Simulation summary

amorphous InGaZnO4 of low density (5.53 g/cm³), O atom (neighbours Ga at 1.88 Å (which has 4 O), Ga at 1.98 Å (4 O), In at 2.04 Å (5 O)), defect-free, quenched sample 6, 1 eV broadening, energy scale calibrated to ZnO's measured peak
functional: r2SCAN with half a core hole
remark: not checked against measurements; a learned potential made the glass
absolute height of the 1st of 3 peaks in the oxygen K-edge absorption spectrum: 1.06 Mb
maximum cross-section σ_max of O K-edge absorption peak 2 of 3: 1.02 Mb
peak absorption cross section σ_peak at the oxygen K edge (3rd peak out of 3): 0.50 Mb